Calculated properties

Task: estimate the PBEsol result for TaPdGe [P-62m].
Answer: formation energy -0.40 eV per atom

Task: estimate the LDA result for Hf3MoIr2 [Cmmm] (remark: doubtful: it includes the strain energy of another functional's geometry).
Answer: formation energy -0.70 eV per atom

Task: estimate the r²SCAN result for In4S2TeSe3 [P1].
Answer: formation energy -0.65 eV per atom

Q: What does PBEsol give for Mg2Rh [P-3m1]?
A: The formation energy is -0.31 eV per atom.